## orthorhombic Sc4InAlN6 (No. 25), substitutional Sb on the N site (site 1 of 6), 1 in 24
hybrid DFT (HSE06) results
a: 3.305 Å
unit cell dimension b: 4.474 Å
unit-cell edge length c: 9.762 Å
average distance from the dopant site to its 6 nearest neighbors: 2.651 Å
ΔV/V (per-atom volumes): 8.995 %

## tetragonal AuAg3 (No. 139)
DFT (r2SCAN) results
a: 4.106 Å
unit-cell edge length c: 8.227 Å